{"formula": "AgYSrSe3", "sg": "#63", "xc": "GW (G0W0@PBE)", "calculated largest energy gap near the Fermi level [eV]": 2.280, "calculated energy separation between the highest filled and lowest empty states [eV]": 2.280}
{"formula": "Ag4CdHgSi2Se2Te6", "sg": "Cm", "xc": "HSE06 hybrid DFT", "average distance from Cd to its 4 nearest neighbors [Å]": 2.841, "average distance from Hg to its 4 nearest neighbors [Å]": 2.851}
{"formula": "GaInAg2Se2Te2", "sg": "#5", "case": "(1 0 0) facet, slab thickness = 6.2 Å", "xc": "HSE06 hybrid DFT", "remark": "doubtful: the cells may differ in a second way, such as a distortion that only some of them made, so their differences needn't come from the stated change", "calculated Eg [eV]": 1.60}
{"formula": "BaLaTe2", "sg": "P63/mmc", "xc": "r2SCAN-L", "mean density of states in a window of roughly ±0.4 eV centred on EF [states/eV per atom]": 0.577}